Computed values

- zinc-blende InP in F-43m, Be on In's site next to Mg on In's site, charge 0, Cs symmetry: r²SCAN (remark: the defect has a further local mode, which wasn't calculated; further local modes may be missing) mean distance from Be to 4 P neighbours (for the defect's Be, 64-site cell, one k-point) 2.207 Å, mean distance from Mg to 3 P neighbours (for the defect's Mg, 64-site cell, one k-point) 2.479 Å, net spin moment 0 μB